Within B2GP-PLYP-D3(BJ)//ωB97X-D3(BJ), the gas-phase dissociative electron attachment e⁻ + SiMe3(SMe) → SiMe3⁻ + SMe (remark: not checked against measurements) is found to have a thermochemical threshold energy at 0 K of 3.04 eV.
Within r2SCAN-D4//ωB97X-D3(BJ), the reaction Rh(SiH<sub>3</sub>)(CO)<sub>3</sub>(g) + e⁻ → Rh(CO)<sub>3</sub>(g) + SiH<sub>3</sub>⁻(g) (remark: not checked against measurements) is found to have a thermochemical threshold energy at 0 K of 1.43 eV.
the gas-phase dissociative electron attachment e⁻ + LaH(NHMe)2 → La(NHMe)2 + H⁻ was studied in CCSD(T)//ωB97X-D3(BJ) (remark: not checked against measurements), where its thermochemical threshold energy at 0 K equals 2.13 eV.
the gas-phase ion-pair formation e⁻ + SiF(OMe) → SiF⁺ + OCH3⁻ + e⁻ was studied in ωB97M-V//ωB97X-D3(BJ) (remark: not checked against measurements), where its thermochemical threshold energy at 0 K equals 10.69 eV.
Within r2SCAN-D4//ωB97X-D3(BJ), the dipolar dissociation (DD) channel e⁻ + HNC → [CN]⁻ + H⁺ + e⁻ (gas phase) (parent molecule: hydrogen isocyanide) (remark: not checked against measurements) is found to have a thermochemical threshold energy at 0 K of 14.52 eV.
the gas-phase ion-pair formation e⁻ + CrO2H(OiPr) → CrO2(OiPr)⁺ (rearranged) + H⁻ + e⁻ was studied in r2SCAN-D4//ωB97X-D3(BJ) (remark: not checked against measurements), where its thermochemical threshold energy at 0 K equals 9.79 eV.
e + CH<sub>2</sub>FBr → F + CH<sub>2</sub>Br+ + 2e (dissociative ionization, gas phase) was studied in r2SCAN-D4//ωB97X-D3(BJ), where its thermochemical threshold energy at 0 K equals 13.32 eV.
the gas-phase dissociative ionization e⁻ + Ru(CO)2(N2) → Ru(CO)(N2)⁺ + CO + 2 e⁻ was studied in r2SCAN-D4//ωB97X-D3(BJ) (remark: not checked against measurements), where its thermochemical threshold energy at 0 K equals 9.77 eV.
the gas-phase EI fragmentation pathway ZrClBr<sub>2</sub> + e⁻ → ZrClBr + Br⁺ + 2e⁻ was studied in CCSD(T)//ωB97X-D3(BJ) (remark: not checked against measurements), where its thermochemical threshold energy at 0 K equals 16.26 eV.
the electron-induced fragmentation of a free Ni(OAc) molecule into a singly charged nickel cation, neutral OAc and 2 outgoing electrons was studied in PBE0-D3(BJ)//ωB97X-D3(BJ) (remark: not checked against measurements), where its thermochemical threshold energy at 0 K equals 11.56 eV.
Within r2SCAN-D4//ωB97X-D3(BJ), the electron-induced fragmentation of a free In(OAc) molecule into a singly charged indium cation, neutral OAc and 2 outgoing electrons (remark: not checked against measurements) is found to have a thermochemical threshold energy at 0 K of 10.01 eV.
the gas-phase dissociative ionization e⁻ + Ni(CO)2(NMe3) → Ni(CO)(NMe3) + CO⁺ + 2 e⁻ was studied in B2GP-PLYP-D3(BJ)//ωB97X-D3(BJ) (remark: not checked against measurements), where its thermochemical threshold energy at 0 K equals 15.45 eV.
the gas-phase dissociative ionization e⁻ + CdMe2 → CdMe⁺ + CH3 + 2 e⁻ was studied in r2SCAN-D4//ωB97X-D3(BJ) (remark: not checked against measurements), where its thermochemical threshold energy at 0 K equals 9.58 eV.
Within r2SCAN-D4//ωB97X-D3(BJ), fragmentation of a free AgH molecule into atomic silver and the H⁻ anion upon electron capture (remark: not checked against measurements) is found to have a thermochemical threshold energy at 0 K of 1.65 eV.
Within PBE0-D3(BJ)//ωB97X-D3(BJ), the gas-phase ion-pair formation e⁻ + ZrCpCl → ZrCl⁺ + Cp⁻ + e⁻ (remark: not checked against measurements) is found to have a thermochemical threshold energy at 0 K of 9.80 eV.
Within PBE0-D3(BJ)//ωB97X-D3(BJ), the gas-phase dissociative electron attachment e⁻ + SiMe2(iPr) → SiMe2⁻ + iPr (remark: not checked against measurements) is found to have a thermochemical threshold energy at 0 K of 1.89 eV.
Within r2SCAN-D4//ωB97X-D3(BJ), e + ZrF<sub>4</sub>(AsH<sub>3</sub>) → F + ZrF<sub>3</sub>(AsH<sub>3</sub>)+ + 2e (dissociative ionization, gas phase) (remark: not checked against measurements) is found to have a thermochemical threshold energy at 0 K of 12.95 eV.
Within r2SCAN-D4//ωB97X-D3(BJ), the gas-phase dissociative electron attachment e⁻ + Al(CH2tBu)Cl2 → AlCl2 + CH2tBu⁻ (remark: not checked against measurements) is found to have a thermochemical threshold energy at 0 K of 3.18 eV.
Within PBE0-D3(BJ)//ωB97X-D3(BJ), the gas-phase ion-pair formation e⁻ + Cu(acac)(NH3) → Cu(NH3)⁺ + acac⁻ + e⁻ (acac: acetylacetonato) (remark: not checked against measurements) is found to have a thermochemical threshold energy at 0 K of 7.08 eV.
Within PBE0-D3(BJ)//ωB97X-D3(BJ), the gas-phase dissociative ionization e⁻ + TaH2Cl2 → TaHCl2⁺ + H + 2 e⁻ (remark: not checked against measurements) is found to have a thermochemical threshold energy at 0 K of 10.69 eV.
the gas-phase dissociative electron attachment e⁻ + Hguan → guan⁻ + H (parent molecule: N,N'-diisopropyl-N'',N''-dimethylguanidine, guan: the neutral radical of the N,N'-diisopropyl-2-dimethylamidoguanidinato ligand) was studied in PBE0-D3(BJ)//ωB97X-D3(BJ) (remark: not checked against measurements), where its thermochemical threshold energy at 0 K equals 2.11 eV.
the gas-phase dissociative ionization e⁻ + Ge(OEt)3 → Ge(OEt)2⁺ (rearranged) + OEt + 2 e⁻ was studied in B2GP-PLYP-D3(BJ)//ωB97X-D3(BJ) (remark: not checked against measurements; a structure keeps a stray imaginary mode), where its thermochemical threshold energy at 0 K equals 10.12 eV.
Within PBE0-D3(BJ)//ωB97X-D3(BJ), the gas-phase dissociative electron attachment e⁻ + n-C3F7 → C2F4 + CF3⁻ (parent molecule: heptafluoropropyl radical) (remark: not checked against measurements) is found to have a thermochemical threshold energy at 0 K of 0.22 eV.
the gas-phase dissociative electron attachment e⁻ + MgH(NMe2) → MgH⁻ + NMe2 was studied in r2SCAN-D4//ωB97X-D3(BJ) (remark: not checked against measurements), where its thermochemical threshold energy at 0 K equals 1.91 eV.
the gas-phase dissociative electron attachment e⁻ + GaMeEt → GaMe + C2H5⁻ was studied in PBE0-D3(BJ)//ωB97X-D3(BJ) (remark: not checked against measurements), where its thermochemical threshold energy at 0 K equals 1.62 eV.
Within r2SCAN-D4//ωB97X-D3(BJ), the EI fragmentation PH<sub>2</sub>(SiH<sub>3</sub>) + e⁻ → [SiH<sub>3</sub>]⁺ + PH<sub>2</sub> + 2e⁻ (gas phase) (remark: not checked against measurements) is found to have a thermochemical threshold energy at 0 K of 11.16 eV.
Within B2GP-PLYP-D3(BJ)//ωB97X-D3(BJ), the gas-phase ion-pair formation e⁻ + SbHMe2 → SbHMe⁺ + CH3⁻ + e⁻ (remark: not checked against measurements) is found to have a thermochemical threshold energy at 0 K of 10.43 eV.
the gas-phase ion-pair formation e⁻ + PtMe3(OH) → PtMe2(OH)⁻ + CH3⁺ + e⁻ was studied in PBE0-D3(BJ)//ωB97X-D3(BJ) (remark: not checked against measurements), where its thermochemical threshold energy at 0 K equals 9.93 eV.
Within r2SCAN-D4//ωB97X-D3(BJ), the gas-phase ion-pair formation e⁻ + C2HF3 → CHF=CF⁺ + F⁻ + e⁻ (parent molecule: trifluoroethylene) (remark: not checked against measurements; a ground state's spin is unsure) is found to have a thermochemical threshold energy at 0 K of 11.94 eV.
Within ωB97M-V//ωB97X-D3(BJ), the gas-phase ion-pair formation e⁻ + TaCl4(OtBu) → TaCl4⁻ + OtBu⁺ (rearranged) + e⁻ (remark: not checked against measurements; a ground state's spin is unsure) is found to have a thermochemical threshold energy at 0 K of 8.11 eV.
Within ωB97M-V//ωB97X-D3(BJ), the gas-phase ion-pair formation e⁻ + isoprene → CH2CHCCH2⁺ + CH3⁻ + e⁻ (parent molecule: 2-methyl-1,3-butadiene) (remark: not checked against measurements) is found to have a thermochemical threshold energy at 0 K of 11.17 eV.
Within B2GP-PLYP-D3(BJ)//ωB97X-D3(BJ), the appearance of Rh⁺ from gas-phase RhH under electron impact (co-products: H + 2 e⁻) (remark: not checked against measurements; an atom's spin-orbit lowering may be too small) is found to have a thermochemical threshold energy at 0 K of 10.16 eV.